Simulation summary

We ran G0W0@r2SCAN on Hf$_{2}$Te$_{3}$ (R$\bar{3}$, rhombohedral) and found that its hot-electron lifetime at 2 eV (G0W0) is 3.07 fs, its λ$_{IMFP}$ of electrons at an energy of 2 eV (G0W0) is 0.6 nm, its λ$_{IMFP}$ of electrons at an energy of 5 eV (G0W0) is 0.7 nm, its inelastic lifetime τ of 2 eV holes in the G0W0 approximation is 9.9 fs and its inelastic mean free path (IMFP) of 2 eV holes from G₀W₀ is 4.3 nm.
We ran G0W0@r2SCAN on AcAu3 (P63/mmc) and found that its hot-electron lifetime at 2 eV (G0W0) is 8.6 fs, its λ$_{IMFP}$ of electrons at an energy of 2 eV (G0W0) is 4.5 nm, its λ$_{IMFP}$ of electrons at an energy of 5 eV (G0W0) is 1.2 nm, its inelastic lifetime τ of 2 eV holes in the G0W0 approximation is 9.6 fs and its inelastic mean free path (IMFP) of 2 eV holes from G₀W₀ is 4.8 nm.
We ran G0W0@r2SCAN on SrMgGa4 (P6/mmm) and found that its hot-electron lifetime at 2 eV (G0W0) is 8.8 fs, its λ$_{IMFP}$ of electrons at an energy of 2 eV (G0W0) is 8.1 nm, its λ$_{IMFP}$ of electrons at an energy of 5 eV (G0W0) is 1.7 nm, its inelastic lifetime τ of 2 eV holes in the G0W0 approximation is 7.0 fs and its inelastic mean free path (IMFP) of 2 eV holes from G₀W₀ is 4.6 nm.
We ran G0W0@r2SCAN on Pd$_{2}$In$_{3}$ (P$\bar{3}$m1, trigonal) and found that its hot-electron lifetime at 2 eV (G0W0) is 13.0 fs, its λ$_{IMFP}$ of electrons at an energy of 2 eV (G0W0) is 11.7 nm, its λ$_{IMFP}$ of electrons at an energy of 5 eV (G0W0) is 3.8 nm, its inelastic lifetime τ of 2 eV holes in the G0W0 approximation is 13.2 fs and its inelastic mean free path (IMFP) of 2 eV holes from G₀W₀ is 6.2 nm.
We ran G0W0@r2SCAN on Ti$_{4}$Ni$_{3}$Ga (R$\bar{3}$m, rhombohedral) (start: r²SCAN) and found that its hot-electron lifetime at 2 eV (G0W0) is 3.4 fs, its λ$_{IMFP}$ of electrons at an energy of 2 eV (G0W0) is 0.58 nm, its inelastic lifetime τ of 2 eV holes in the G0W0 approximation is 4.9 fs, its inelastic mean free path (IMFP) of 2 eV holes from G₀W₀ is 0.5 nm and its λ$_{IMFP}$ of electrons at an energy of 5 eV (G0W0) is 0.4 nm.
When ScHfSb (P4/nmm, tetragonal) is calculated with G0W0@r2SCAN, the hot-electron lifetime at 2 eV (G0W0) is 3.28 fs, the λ$_{IMFP}$ of electrons at an energy of 2 eV (G0W0) is 0.7 nm, the λ$_{IMFP}$ of electrons at an energy of 5 eV (G0W0) is 0.4 nm, the inelastic lifetime τ of 2 eV holes in the G0W0 approximation is 5.4 fs and the inelastic mean free path (IMFP) of 2 eV holes from G₀W₀ is 1.6 nm.
When CsSn$_{2}$Bi$_{2}$ (I4/mmm, tetragonal) (start: r²SCAN) is calculated with G0W0@r2SCAN, the hot-electron lifetime at 2 eV (G0W0) is 8.9 fs, the λ$_{IMFP}$ of electrons at an energy of 2 eV (G0W0) is 4.9 nm, the inelastic lifetime τ of 2 eV holes in the G0W0 approximation is 6.5 fs, the inelastic mean free path (IMFP) of 2 eV holes from G₀W₀ is 3.2 nm and the λ$_{IMFP}$ of electrons at an energy of 5 eV (G0W0) is 1.3 nm.
When Zr$_{8}$C$_{3}$N$_{4}$ (C2/m, monoclinic) is calculated with G0W0@r2SCAN, the hot-electron lifetime at 2 eV (G0W0) is 8.1 fs, the λ$_{IMFP}$ of electrons at an energy of 2 eV (G0W0) is 4.3 nm, the λ$_{IMFP}$ of electrons at an energy of 5 eV (G0W0) is 0.6 nm, the inelastic lifetime τ of 2 eV holes in the G0W0 approximation is 11.1 fs and the inelastic mean free path (IMFP) of 2 eV holes from G₀W₀ is 3.9 nm.
We ran G0W0@r2SCAN on Li$_{6}$MgAl$_{2}$ (R$\bar{3}$m, rhombohedral) and found that its hot-electron lifetime at 2 eV (G0W0) is 6.4 fs, its λ$_{IMFP}$ of electrons at an energy of 2 eV (G0W0) is 4.8 nm, its λ$_{IMFP}$ of electrons at an energy of 5 eV (G0W0) is 1.2 nm, its inelastic lifetime τ of 2 eV holes in the G0W0 approximation is 3.3 fs and its inelastic mean free path (IMFP) of 2 eV holes from G₀W₀ is 2.3 nm.
When MgNb$_{3}$N$_{4}$ (Cmmm, orthorhombic) is calculated with G0W0@r2SCAN, the hot-electron lifetime at 2 eV (G0W0) is 3.8 fs, the λ$_{IMFP}$ of electrons at an energy of 2 eV (G0W0) is 1.7 nm, the λ$_{IMFP}$ of electrons at an energy of 5 eV (G0W0) is 0.76 nm, the inelastic lifetime τ of 2 eV holes in the G0W0 approximation is 5.0 fs and the inelastic mean free path (IMFP) of 2 eV holes from G₀W₀ is 4.1 nm.
We ran G0W0@r2SCAN on Nb$_{4}$AlC$_{2}$ (P6$_{3}$/mmc, hexagonal) (start: r²SCAN) and found that its hot-electron lifetime at 2 eV (G0W0) is 6.9 fs, its λ$_{IMFP}$ of electrons at an energy of 2 eV (G0W0) is 2.8 nm, its inelastic lifetime τ of 2 eV holes in the G0W0 approximation is 5.7 fs and its inelastic mean free path (IMFP) of 2 eV holes from G₀W₀ is 1.4 nm.
We ran G0W0@r2SCAN on L10 NiCu and found that its hot-electron lifetime at 2 eV (G0W0) is 5.8 fs, its λ$_{IMFP}$ of electrons at an energy of 2 eV (G0W0) is 6.6 nm, its λ$_{IMFP}$ of electrons at an energy of 5 eV (G0W0) is 2.1 nm, its inelastic lifetime τ of 2 eV holes in the G0W0 approximation is 1.6 fs and its inelastic mean free path (IMFP) of 2 eV holes from G₀W₀ is 0.4 nm.
We ran G0W0@r2SCAN on Y$_{2}$Ge$_{3}$ (Immm, orthorhombic) and found that its hot-electron lifetime at 2 eV (G0W0) is 10.9 fs, its λ$_{IMFP}$ of electrons at an energy of 2 eV (G0W0) is 6.1 nm, its λ$_{IMFP}$ of electrons at an energy of 5 eV (G0W0) is 1.0 nm, its inelastic lifetime τ of 2 eV holes in the G0W0 approximation is 6.8 fs and its inelastic mean free path (IMFP) of 2 eV holes from G₀W₀ is 2.8 nm.
When In$_{3}$Te$_{2}$Se$_{2}$ (C2/m, monoclinic) is calculated with G0W0@r2SCAN, the hot-electron lifetime at 2 eV (G0W0) is 5.5 fs, the λ$_{IMFP}$ of electrons at an energy of 2 eV (G0W0) is 2.3 nm, the λ$_{IMFP}$ of electrons at an energy of 5 eV (G0W0) is 1.71 nm, the inelastic lifetime τ of 2 eV holes in the G0W0 approximation is 7.3 fs and the inelastic mean free path (IMFP) of 2 eV holes from G₀W₀ is 3.5 nm.
We ran G0W0@r2SCAN on NiPdSi$_{2}$ (Pmc2$_{1}$, orthorhombic) and found that its hot-electron lifetime at 2 eV (G0W0) is 9.2 fs, its λ$_{IMFP}$ of electrons at an energy of 2 eV (G0W0) is 6.6 nm, its λ$_{IMFP}$ of electrons at an energy of 5 eV (G0W0) is 1.7 nm, its inelastic lifetime τ of 2 eV holes in the G0W0 approximation is 12.7 fs and its inelastic mean free path (IMFP) of 2 eV holes from G₀W₀ is 2.8 nm.
We ran G0W0@r2SCAN on Ta$_{4}$GaC$_{3}$ (P6$_{3}$/mmc, hexagonal) and found that its hot-electron lifetime at 2 eV (G0W0) is 9.7 fs, its λ$_{IMFP}$ of electrons at an energy of 2 eV (G0W0) is 4.0 nm, its λ$_{IMFP}$ of electrons at an energy of 5 eV (G0W0) is 0.8 nm, its inelastic lifetime τ of 2 eV holes in the G0W0 approximation is 13.3 fs and its inelastic mean free path (IMFP) of 2 eV holes from G₀W₀ is 5.4 nm.
We ran G0W0@r2SCAN on Ta3SiN4 (Pm-3m) and found that its hot-electron lifetime at 2 eV (G0W0) is 3.9 fs, its λ$_{IMFP}$ of electrons at an energy of 2 eV (G0W0) is 1.94 nm, its λ$_{IMFP}$ of electrons at an energy of 5 eV (G0W0) is 1.2 nm, its inelastic lifetime τ of 2 eV holes in the G0W0 approximation is 5.9 fs and its inelastic mean free path (IMFP) of 2 eV holes from G₀W₀ is 5.8 nm.
When AgIn (Pm$\bar{3}$m, cubic) is calculated with G0W0@r2SCAN, the hot-electron lifetime at 2 eV (G0W0) is 12.8 fs, the λ$_{IMFP}$ of electrons at an energy of 2 eV (G0W0) is 20.3 nm, the λ$_{IMFP}$ of electrons at an energy of 5 eV (G0W0) is 4.5 nm, the inelastic lifetime τ of 2 eV holes in the G0W0 approximation is 12.7 fs and the inelastic mean free path (IMFP) of 2 eV holes from G₀W₀ is 15.4 nm.
We ran G0W0@r2SCAN on Pt2AgCd4 (R-3m) (start: r²SCAN) and found that its hot-electron lifetime at 2 eV (G0W0) is 10.4 fs, its λ$_{IMFP}$ of electrons at an energy of 2 eV (G0W0) is 13.8 nm, its inelastic lifetime τ of 2 eV holes in the G0W0 approximation is 13.4 fs, its inelastic mean free path (IMFP) of 2 eV holes from G₀W₀ is 2.8 nm and its λ$_{IMFP}$ of electrons at an energy of 5 eV (G0W0) is 3.26 nm.
When In$_{2}$SbSe (P4/mmm, tetragonal) is calculated with G0W0@r2SCAN, the hot-electron lifetime at 2 eV (G0W0) is 12.3 fs, the λ$_{IMFP}$ of electrons at an energy of 2 eV (G0W0) is 11.6 nm, the λ$_{IMFP}$ of electrons at an energy of 5 eV (G0W0) is 2.7 nm, the inelastic lifetime τ of 2 eV holes in the G0W0 approximation is 7.9 fs and the inelastic mean free path (IMFP) of 2 eV holes from G₀W₀ is 6.0 nm.
When MoOs$_{3}$ (Pm$\bar{3}$m, cubic) is calculated with G0W0@r2SCAN, the hot-electron lifetime at 2 eV (G0W0) is 8.3 fs, the λ$_{IMFP}$ of electrons at an energy of 2 eV (G0W0) is 6.1 nm, the λ$_{IMFP}$ of electrons at an energy of 5 eV (G0W0) is 1.5 nm, the inelastic lifetime τ of 2 eV holes in the G0W0 approximation is 7.3 fs and the inelastic mean free path (IMFP) of 2 eV holes from G₀W₀ is 3.4 nm.
We ran G0W0@r2SCAN on Ta$_{2}$CoSi$_{2}$ (C2/m, monoclinic) and found that its hot-electron lifetime at 2 eV (G0W0) is 7.6 fs, its λ$_{IMFP}$ of electrons at an energy of 2 eV (G0W0) is 2.2 nm, its λ$_{IMFP}$ of electrons at an energy of 5 eV (G0W0) is 0.7 nm, its inelastic lifetime τ of 2 eV holes in the G0W0 approximation is 4.5 fs and its inelastic mean free path (IMFP) of 2 eV holes from G₀W₀ is 0.6 nm.
When V$_{4}$SiN$_{3}$ (P6$_{3}$/mmc, hexagonal) (start: r²SCAN) is calculated with G0W0@r2SCAN, the hot-electron lifetime at 2 eV (G0W0) is 2.3 fs, the λ$_{IMFP}$ of electrons at an energy of 2 eV (G0W0) is 0.4 nm, the inelastic lifetime τ of 2 eV holes in the G0W0 approximation is 3.5 fs, the inelastic mean free path (IMFP) of 2 eV holes from G₀W₀ is 1.1 nm and the λ$_{IMFP}$ of electrons at an energy of 5 eV (G0W0) is 0.3 nm.
We ran G0W0@r2SCAN on TiNi$_{6}$Cu (P4/mmm, tetragonal) and found that its hot-electron lifetime at 2 eV (G0W0) is 6.9 fs, its λ$_{IMFP}$ of electrons at an energy of 2 eV (G0W0) is 1.7 nm, its λ$_{IMFP}$ of electrons at an energy of 5 eV (G0W0) is 1.4 nm, its inelastic lifetime τ of 2 eV holes in the G0W0 approximation is 2.4 fs and its inelastic mean free path (IMFP) of 2 eV holes from G₀W₀ is 0.4 nm.
When YAl (Cmcm) is calculated with G0W0@r2SCAN, the hot-electron lifetime at 2 eV (G0W0) is 3.7 fs, the λ$_{IMFP}$ of electrons at an energy of 2 eV (G0W0) is 1.7 nm, the λ$_{IMFP}$ of electrons at an energy of 5 eV (G0W0) is 0.5 nm, the inelastic lifetime τ of 2 eV holes in the G0W0 approximation is 1.8 fs and the inelastic mean free path (IMFP) of 2 eV holes from G₀W₀ is 1.0 nm.
We ran G0W0@r2SCAN on MgTi$_{4}$C$_{3}$ (R$\bar{3}$m, rhombohedral) and found that its hot-electron lifetime at 2 eV (G0W0) is 6.0 fs, its λ$_{IMFP}$ of electrons at an energy of 2 eV (G0W0) is 1.3 nm, its λ$_{IMFP}$ of electrons at an energy of 5 eV (G0W0) is 0.4 nm, its inelastic lifetime τ of 2 eV holes in the G0W0 approximation is 7.7 fs and its inelastic mean free path (IMFP) of 2 eV holes from G₀W₀ is 2.8 nm.
When Hf$_{3}$B$_{4}$ (Immm, orthorhombic) is calculated with G0W0@r2SCAN, the hot-electron lifetime at 2 eV (G0W0) is 10.8 fs, the λ$_{IMFP}$ of electrons at an energy of 2 eV (G0W0) is 7.6 nm, the λ$_{IMFP}$ of electrons at an energy of 5 eV (G0W0) is 1.87 nm, the inelastic lifetime τ of 2 eV holes in the G0W0 approximation is 7.9 fs and the inelastic mean free path (IMFP) of 2 eV holes from G₀W₀ is 2.3 nm.
When Ir2AgGa (P4/mmm) is calculated with G0W0@r2SCAN, the hot-electron lifetime at 2 eV (G0W0) is 5.6 fs, the λ$_{IMFP}$ of electrons at an energy of 2 eV (G0W0) is 4.5 nm, the λ$_{IMFP}$ of electrons at an energy of 5 eV (G0W0) is 2.3 nm, the inelastic lifetime τ of 2 eV holes in the G0W0 approximation is 2.6 fs and the inelastic mean free path (IMFP) of 2 eV holes from G₀W₀ is 0.79 nm.
We ran G0W0@r2SCAN on Zr$_{3}$Cu$_{4}$Si$_{2}$ (P$\bar{6}$2m, hexagonal) and found that its hot-electron lifetime at 2 eV (G0W0) is 5.9 fs, its λ$_{IMFP}$ of electrons at an energy of 2 eV (G0W0) is 1.4 nm, its λ$_{IMFP}$ of electrons at an energy of 5 eV (G0W0) is 0.6 nm, its inelastic lifetime τ of 2 eV holes in the G0W0 approximation is 8.6 fs and its inelastic mean free path (IMFP) of 2 eV holes from G₀W₀ is 2.0 nm.
We ran G0W0@r2SCAN on BaPd$_{2}$Sn (Pmmn, orthorhombic) and found that its hot-electron lifetime at 2 eV (G0W0) is 5.0 fs, its λ$_{IMFP}$ of electrons at an energy of 2 eV (G0W0) is 2.4 nm, its λ$_{IMFP}$ of electrons at an energy of 5 eV (G0W0) is 0.8 nm, its inelastic lifetime τ of 2 eV holes in the G0W0 approximation is 8.4 fs and its inelastic mean free path (IMFP) of 2 eV holes from G₀W₀ is 1.3 nm.
We ran G0W0@r2SCAN on Ti$_{2}$ON (R$\bar{3}$m, rhombohedral) and found that its hot-electron lifetime at 2 eV (G0W0) is 2.8 fs, its λ$_{IMFP}$ of electrons at an energy of 2 eV (G0W0) is 0.6 nm, its λ$_{IMFP}$ of electrons at an energy of 5 eV (G0W0) is 0.2 nm, its inelastic lifetime τ of 2 eV holes in the G0W0 approximation is 3.0 fs and its inelastic mean free path (IMFP) of 2 eV holes from G₀W₀ is 1.8 nm.
We ran G0W0@r2SCAN on In$_{2}$Sn$_{5}$Bi$_{2}$ (C2/m, monoclinic) and found that its hot-electron lifetime at 2 eV (G0W0) is 11.8 fs, its λ$_{IMFP}$ of electrons at an energy of 2 eV (G0W0) is 10.3 nm, its λ$_{IMFP}$ of electrons at an energy of 5 eV (G0W0) is 1.5 nm, its inelastic lifetime τ of 2 eV holes in the G0W0 approximation is 8.4 fs and its inelastic mean free path (IMFP) of 2 eV holes from G₀W₀ is 7.4 nm.